First-principles data

An O atom (bonded to 2 In, 1 Ga and 1 Zn at 1.88 to 2.36 Å) in amorphous InGaZnO4 of low density (4.75 g/cm³) (defect-free, quenched sample 1) was studied in LAK on r2SCAN geometries (remark: such values missed their lab check; a learned potential made the glass), where its ¹⁷O quadrupole coupling constant (C_Q) equals 3.86 MHz.